Computed values

HfZrSn2Se8 in C2 by PET-MAD-S 1.6+D3(BJ) (machine-learned potential) => volume per atom 31.2 Å³/atom
orthorhombic V3TiO8 in Pmm2, #25 by HSE06 hybrid DFT => highest spin magnetic moment among all atomic sites 0.834 Bohr magnetons
trigonal ordered Sn0.5Ge0.5 in P3m1, #156, +2% biaxial strain in the (0001) plane by r2SCAN meta-GGA => (0001) out-of-plane strain -0.723 %
hexagonal V6MgAs3P in P-6m2, #187 by DFT (PBE) => highest spin magnetic moment among all atomic sites 0.000 Bohr magnetons
orthorhombic Ga2MnTi in Cmmm, #65 by DFT (PBEsol) => lattice parameter a 5.359 Å, lattice parameter b 10.81 Å, unit-cell edge length c 3.876 Å, density ρ 7.162 g/cm^3, mean nearest-neighbour (NN) spacing 2.637 Å, minimum first-shell coordination distance d_min of Ga 2.615 Å
tetragonal TiPbO2S in P4mm, #99, at 5 GPa by DFT (PBE) (remark: doubtful) => electron effective mass m* 0.82 m₀
orthorhombic calcium difluoride in Pmc2_1, #26, +3.38% shear strain between [100] and [010] by DFT (PBE) => ε_s 9.2 [experiment: unstrained CaF2 (Fm-3m): static permittivity 6.76 (at 100 kHz)]
Fe in Fm-3m by DFT (PBEsol) (remark: doubtful) => bulk modulus K 319 GPa [experiment: Fe (Im-3m): bulk modulus 168.3 GPa (isothermal)]
hexagonal AgRb5Te3 in P-62m, #189 by r2SCAN meta-GGA => lattice parameter a 9.814 Å, unit-cell edge length c 5.308 Å, density ρ 3.443 g/cm^3, mean nearest-neighbour (NN) spacing 3.252 Å, minimum first-shell coordination distance d_min of Te 2.798 Å, longest Te–X distance (X = first-shell neighbor) 2.798 Å
tetragonal ordered Mg0.5Cd0.25Zn0.25O in P4mm, #99 by HSE06@PBE => calculated band gap E_g 1.77 eV
tetragonal GaBN2 in P-4m2, #115 by DFT (PBEsol) => speed of sound (shear waves, polycrystal) 5.769 km s⁻¹, Debye temperature Θ_D from the average sound velocity 936.7 K
BaSrF4 in R-3m by PET-MAD-S 1.6 (machine-learned potential) => bulk modulus K 66 GPa
4H-ZnS in P63mc, -1.5% biaxial strain in the (0001) plane by DFT (PBE) => E_strained − E_unstrained 4.567 meV per atom, average in-plane stress (tensile positive) -2.280 GPa
trigonal TaGeSi in P3_212, #153 by DFT (PBEsol) => DOS near E_F (about ±0.2 eV) 0.353 states/eV per atom
marcasite-type OsAs2, +0.5% biaxial strain in the (010) plane by DFT (PBE) => electron effective mass m* 0.30 m₀
CsPbCl3 in Pnma by PBE+D3 => calculated band gap E_g 3.27 eV